First-principles data

[SevenNet-l3i5 (machine-learned potential)] HfFe4Ge2 [P42/mnm]: bulk modulus = 148 GPa
[PBEsol] ordered Cd0.75Hg0.25Se0.5Te0.5 [Amm2]: bulk modulus = 46 GPa
[PBEsol] RhTaO4 [P2/c]: bulk modulus = 233 GPa
[PBEsol+D3] NaAgTeI6 [R3]: bulk modulus = 21 GPa
[PET-OMat-S (machine-learned potential)] Al4GaSb3Se3 [Pmm2]: bulk modulus = 32 GPa
[r2SCAN] MgHg2S3 [Cmc21]: bulk modulus = 59 GPa
[PET-OMat-S (machine-learned potential)] TlCrOsO6 [P312]: bulk modulus = 36 GPa
[r2SCAN] Zr4CrZn3 [P4/mmm]: bulk modulus = 118 GPa